DFT results

According to r2SCAN meta-GGA, hexagonal Ti3Se3S (P6_3/m, #176) has a wavelength (dip in reflectance) of 390 nm and a reflectance (dip in reflectance) of 24 %.